HSE06 on r2SCAN geometries run on a-InGaZnO4 (low density, 5.53 g/cc), O atom (bonded to 4 In; 3.18 Å from the defect) at an O vacancy holding two H (charge +2; as one H on metal and a hydroxyl; the missing O was bonded to 2 In and 2 Zn; nearest metals In at 1.9 Å, In at 2.1 Å, Zn at 2.4 Å, Zn at 3.1 Å and Ga at 3.6 Å) (remark: such values missed their lab check; a learned potential made the glass) finished: nuclear quadrupole coupling constant C_Q of ¹⁷O = 2.26 MHz
HSE06 on r2SCAN geometries run on amorphous In-Ga-Zn oxide (In:Ga:Zn = 1:3:2), O atom (bonded to 2 Ga and 2 Zn; 3.96 Å from the defect) at an O vacancy (charge 0; the missing O was bonded to 1 In, 1 Ga and 2 Zn; nearest metals Ga at 1.5 Å, Zn at 1.5 Å, Zn at 2.3 Å, In at 2.7 Å and Ga at 3.4 Å) (remark: such values missed their lab check; a learned potential made the glass) finished: nuclear quadrupole coupling constant C_Q of ¹⁷O = 1.36 MHz
r2SCAN run on amorphous In-Ga-Zn-O (In:Ga:Zn = 2:1:1), O atom (bonded to 3 In; 2.82 Å from the defect) at an O vacancy holding one H (charge -1; as H on metal; the missing O was bonded to 3 In and 1 Zn; nearest metals In at 2.0 Å, In at 2.1 Å, Zn at 2.3 Å, In at 2.5 Å and Zn at 3.3 Å) (remark: such values missed their lab check; a learned potential made the glass; it may ionize in a larger cell; metals trap two of the electrons, and in HSE06 such forms are almost never as stable as charge +1; includes a lasting rearrangement of the glass) finished: nuclear quadrupole coupling constant C_Q of ¹⁷O = 5.36 MHz, electric-field-gradient (EFG) asymmetry η = 0.58
LAK on r2SCAN geometries run on amorphous-phase Ga2O3, O atom (bonded to 4 Ga at 1.90 to 2.11 Å), quenched sample no. 1, free of defects (remark: such values missed their lab check; a learned potential made the glass) finished: nuclear quadrupole coupling constant C_Q of ¹⁷O = 1.71 MHz
r2SCAN with semicore states run on amorphous In-Ga-Zn-O (In:Ga:Zn = 3:1:2), O atom (bonded to 2 In and 1 Zn at 1.91 to 2.12 Å), quenched sample no. 3, free of defects (remark: such values missed their lab check; a learned potential made the glass; the sign means little, as η is near 1) finished: nuclear quadrupole coupling constant C_Q of ¹⁷O = 3.04 MHz
r2SCAN run on amorphous In-Ga-Zn oxide (In:Ga:Zn = 1:1:4), O atom (bonded to 1 In, 1 Ga and 1 Zn; 2.94 Å from the defect) at an O vacancy holding one H (charge +1; as H on metal; the missing O was bonded to 1 Ga and 2 Zn; nearest metals Zn at 1.9 Å, Ga at 1.9 Å, Zn at 2.3 Å, Zn at 3.5 Å and In at 3.6 Å) (remark: such values missed their lab check; a learned potential made the glass) finished: nuclear quadrupole coupling constant C_Q of ¹⁷O = -4.22 MHz, electric-field-gradient (EFG) asymmetry η = 0.65
r2SCAN with semicore states run on amorphous ternary oxide containing indium and gallium in a mole ratio of 1 to 1, O atom (bonded to 2 In and 1 Ga at 1.87 to 2.21 Å), quenched sample no. 1, free of defects (remark: such values missed their lab check; a learned potential made the glass) finished: nuclear quadrupole coupling constant C_Q of ¹⁷O = 3.82 MHz
HSE06 on r2SCAN geometries run on amorphous In-Ga-Zn-O (In:Ga:Zn = 1:3:6), O atom (bonded to 2 Ga and 1 Zn; 3.07 Å from the defect) at an O vacancy (charge +2; the missing O was bonded to 1 Ga and 3 Zn; nearest metals Zn at 2.2 Å, Ga at 2.5 Å, Zn at 2.6 Å, Zn at 2.7 Å and Zn at 3.4 Å) (remark: such values missed their lab check; a learned potential made the glass) finished: nuclear quadrupole coupling constant C_Q of ¹⁷O = 5.54 MHz
r2SCAN run on amorphous ternary oxide containing gallium and zinc in a mole ratio of 5 to 1, O atom (bonded to 3 Ga; 3.07 Å from the defect) at interstitial H (charge -1; as H on metal; nearest metals Ga at 1.5 Å, Ga at 2.0 Å, Ga at 3.2 Å, Zn at 3.3 Å and Ga at 3.6 Å) (remark: such values missed their lab check; a learned potential made the glass; usually not the lowest form at this charge; includes a lasting rearrangement of the glass) finished: nuclear quadrupole coupling constant C_Q of ¹⁷O = 4.22 MHz, electric-field-gradient (EFG) asymmetry η = 0.59
LAK on r2SCAN geometries run on amorphous In-Ga-Zn oxide (In:Ga:Zn = 5:1:3), O atom (bonded to 3 In; 2.89 Å from the defect) at an O vacancy (charge 0; the missing O was bonded to 1 Ga and 2 Zn; nearest metals Ga at 1.6 Å, Zn at 1.7 Å, Zn at 1.8 Å, In at 3.0 Å and Ga at 3.4 Å) (remark: such values missed their lab check; a learned potential made the glass) finished: nuclear quadrupole coupling constant C_Q of ¹⁷O = 5.48 MHz
HSE06 on r2SCAN geometries run on amorphous ternary oxide containing indium and zinc in a mole ratio of 1 to 1, O atom (bonded to 3 In and 1 Zn; 2.82 Å from the defect) at an O vacancy (charge +2; the missing O was bonded to 2 In and 2 Zn; nearest metals Zn at 2.1 Å, In at 2.3 Å, In at 2.5 Å, Zn at 3.0 Å and Zn at 3.1 Å) (remark: such values missed their lab check; a learned potential made the glass) finished: nuclear quadrupole coupling constant C_Q of ¹⁷O = 2.58 MHz
HSE06 on r2SCAN geometries run on amorphous In-Ga-Zn-O (In:Ga:Zn = 2:2:1), O atom (bonded to 2 In, 1 Ga and 1 Zn at 1.90 to 2.19 Å), quenched sample no. 5, free of defects (remark: such values missed their lab check; a learned potential made the glass) finished: nuclear quadrupole coupling constant C_Q of ¹⁷O = 1.84 MHz
HSE06 on r2SCAN geometries run on amorphous In-Ga-Zn-O (In:Ga:Zn = 1:1:2), O atom (bonded to 2 Ga and 1 Zn; 2.60 Å from the defect) at interstitial H (charge -1; as H on metal; nearest metals Zn at 1.8 Å, In at 1.9 Å, Zn at 2.9 Å, Ga at 3.0 Å and Zn at 3.2 Å) (remark: such values missed their lab check; a learned potential made the glass; usually not the lowest form at this charge) finished: nuclear quadrupole coupling constant C_Q of ¹⁷O = 5.71 MHz
r2SCAN run on amorphous In-Ga-Zn-O (In:Ga:Zn = 5:1:6), O atom (bonded to 2 In and 1 Zn at 1.92 to 2.12 Å), quenched sample no. 3, free of defects (remark: such values missed their lab check; a learned potential made the glass) finished: nuclear quadrupole coupling constant C_Q of ¹⁷O = -5.56 MHz, electric-field-gradient (EFG) asymmetry η = 0.67
r2SCAN run on amorphous ternary oxide containing gallium and zinc in a mole ratio of 2 to 1, O atom (bonded to 1 Ga and 2 Zn at 1.85 to 1.92 Å), quenched sample no. 1, free of defects (remark: such values missed their lab check; a learned potential made the glass) finished: nuclear quadrupole coupling constant C_Q of ¹⁷O = 4.59 MHz, electric-field-gradient (EFG) asymmetry η = 0.48
r2SCAN run on amorphous In-Zn oxide (In:Zn = 1:3), O atom (bonded to 2 In and 2 Zn; 2.75 Å from the defect) at an O vacancy holding one H (charge -1; as H on metal; the missing O was bonded to 3 In and 1 Zn; nearest metals In at 1.7 Å, Zn at 2.0 Å, Zn at 2.2 Å, Zn at 2.7 Å and Zn at 3.0 Å) (remark: such values missed their lab check; a learned potential made the glass; it may ionize in a larger cell; metals trap two of the electrons, and in HSE06 such forms are almost never as stable as charge +1; the sign means little, as η is near 1) finished: nuclear quadrupole coupling constant C_Q of ¹⁷O = -1.80 MHz, electric-field-gradient (EFG) asymmetry η = 0.98